r²SCAN gives a two-dimensional structure of In2Ga2Se3Te (strained +0.75% along both in-plane axes) (remark: doubtful) a CBM depth below vacuum of 4.03 eV.

SevenNet-0 (machine-learned potential) predicts that NbCuCo2 (P4/mmm) (remark: doubtful: it relaxed to a cell whose proportions differ from the given one's by over 8%) has a cell volume per atom of 12.5 Å³ per atom.

HSE06@PBE predicts that ordered Hf0.5Zr0.5O2 (P2_1/c) has a computed electronic band gap of 5.69 eV.

PET-OMat-S (machine-learned potential) gives CuMnV2Se7 (C2) a cell volume per atom of 23.9 Å³ per atom.

PBE gives Mo (P6_3/mmc) (remark: doubtful: it includes the strain energy of another functional's geometry) an energy relative to bcc of 444.5 meV atom⁻¹.

rigid-ion Morse (force field) predicts that ZrTi3O8 (Cm) (at 5 GPa) has a cell volume per atom of 12.5 Å³ per atom.

r²SCAN predicts that ordered Ta2.5Nb0.5Sb (P-4m2) (+2% equibiaxial strain in (001)) has an ε⊥ (normal to the (001) plane) of -1.063 %.

PET-OMAD-S+D3(BJ) (machine-learned potential) gives Ag2AlGaTe4 (I-4) a second-order elastic constant C44 of 22.76 GPa.

PBE gives Cr2As (P4/nmm) (-1% equibiaxial strain in (001)) a magnetization M of 0.00 μB per atom.

rev-vdW-DF2 predicts that HfTe2 (Pa-3) has a bulk modulus B0 of 70 GPa.

PBE gives PtS (P42/m) (on the lattice of PdS) (remark: doubtful: the gap is so narrow that the bands may be inverted) a directionally averaged hole effective mass (harmonic mean) of 0.712 m0.

rev-vdW-DF2 predicts that PbZnSe2 (R3m) has a density ρ of 6.529 g/cm3, an avg. NN distance rNN of 2.585 Å, a cell length a of 4.077 Å, a unit-cell edge length c of 22.82 Å and a mean distance d_avg of the 4 nearest atoms from the Zn site of 2.500 Å.

PBE gives In2AlGaAs4 (Pm) (+0.75% equibiaxial strain in (010)) a longest In bond length in the first coordination shell of 2.685 Å and an ε⊥ (normal to the (010) plane) of -0.475 %.

CHGNet 0.3.0 (machine-learned potential) predicts that SnSi3 (P21/m) (remark: without LO-TO splitting) has a maximum zone-center phonon frequency (no LO-TO splitting) of 388 cm-1.

PBEsol predicts that WNbO4 (P-421m) has a cell volume per atom of 11.4 Å³ per atom.

GFN1-xTB (tight binding) predicts that TiSi4C5 (P3m1) has a directionally averaged hole effective mass (harmonic mean) of 1.238 m0.

SevenNet-0 (machine-learned potential) predicts that TiWSi4 (Amm2) (-0.8% equibiaxial strain in (001)) has a cell volume per atom of 14.0 Å³ per atom.

PET-OMat-S (machine-learned potential) gives CdZnSSe (R3m) a lowest q = 0 optical phonon frequency ν_opt (minus sign if imaginary) of 48.14 cm-1.

PBE gives LiAgSn (P63/mmc) a density ρ of 6.394 g/cm3, an avg. NN distance rNN of 2.861 Å, a cell length a of 4.796 Å, a unit-cell edge length c of 6.090 Å and a mean distance d_avg of the 3 nearest atoms from the Ag site of 2.769 Å.

r²SCAN+SOC predicts that TiWO5 (Pmn2_1) has a computed Eg (direct) of 2.122 eV.

PBE predicts that Li2SnN2 (P-3m1) has a bulk modulus B0 of 113 GPa.

PBEsol predicts that Cu2InScO4 (C2/m) has a cell volume per atom of 13.1 Å³ per atom.

r²SCAN predicts that LaLuAl2O6 (I-42m) has a cell volume per atom of 10.4 Å³ per atom.

As measured, unstrained Si3N4 (hexagonal, P63/m) has a = 7.608, c = 2.911 Å (298 K, hexagonal form with the shorter c axis). As measured, unstrained Si3N4 (β, P63/m) has a density of 3.1 g/cm³ (ceramic, hot-pressed). PBE predicts that β-Si3N4 (P6_3/m) (+0.5% strain applied along the [0001] axis) has a cell length a of 7.654 Å, a unit-cell edge length c of 2.940 Å, a density ρ of 3.124 g/cm3, an avg. NN distance rNN of 1.744 Å, a smallest first-neighbour distance of silicon of 1.742 Å and a longest Si bond length in the first coordination shell of 1.752 Å.

In the lab, GaP0.25As0.75 (alloy, F-43m) shows an electron mass of 0.15 m_e (5.7e+18 carriers per cm³, 300 K, n-type, reflectivity and Faraday rotation). PBEsol predicts that ordered GaP0.25As0.75 (Pc) has an electron band mass of 0.05 m0.

r²SCAN gives FeNi2Ge (P4/mmm) (-1% equibiaxial strain in (001)) (remark: not the ground state; doubtful) a strain-induced change in total energy of 1.714 meV atom⁻¹ and an avg. in-plane stress (+ = tension) of -2.722 GPa.

r²SCAN gives NaTmO2 (I4_1/amd) a magnetization M of 0.50 μB per atom.

MACE-MPA-0 (machine-learned potential) predicts that HfZr4AlN6 (Pm) has a cell volume per atom of 11.6 Å³ per atom.

In the lab, MgTe (P63mc) shows a band gap of 3.49 eV (β, wurtzite, direct). GW (G0W0 from PBE) predicts that wurtzite MgTe (P63mc) has a computed electronic band gap of 3.61 eV.

Measurements on unstrained CdS (phase not stated) find a band gap of 2.4 eV (direct, bulk). PBEsol gives CdS (Fm-3m) (lattice parameters set to CdSe values) (remark: doubtful: the gap is so narrow that the bands may be crossed or inverted) a computed electronic band gap of 0.10 eV.

rev-vdW-DF2 gives WMoTe4 (P-6m2) a second-order elastic constant C33 of 46.87 GPa and a second-order elastic constant C44 of 20.87 GPa.

SevenNet-0 (machine-learned potential) predicts that ordered MgS0.8Se0.2 (I4/mmm) has a second-order elastic constant C44 of 41.38 GPa, a Poisson's ratio νH in the Hill approximation of 0.289, a longitudinal wave velocity of the polycrystalline aggregate of 6.266 km/s, a vt (polycrystal) of 3.416 km/s and a Debye temperature from elastic constants of 428.9 K.